formula & space group & method & conduction-band effective mass [m0] \\
\hline
monoclinic BaMgO$_4$ & C2 & TASK & 1.21 \\